compound, symmetry, system, functional, quadrupole splitting (QS) at the Au site [mm/s], principal component of the electric field gradient at the gold site [×10²¹ V/m²], Au-site field-gradient asymmetry parameter
Fe-Pd-Au compound Fe2Pd8Au, Immm, Au-197 Mossbauer data, r2SCAN, 0.16, 1.31, 0.98
Zr-Au-Zn compound Zr3Au2Zn7, R-3m, Au-197 Mossbauer data, r2SCAN, -0.75, -7.07, 0.00
PtAuZn2, P4/mmm, 197Au Mössbauer spectrum, r2SCAN, 1.11, 10.5, 0.00
Ta-V-Au compound Ta3V8Au, P3m1, Au-197 Mossbauer data, r2SCAN, 0.29, 2.69, 0.00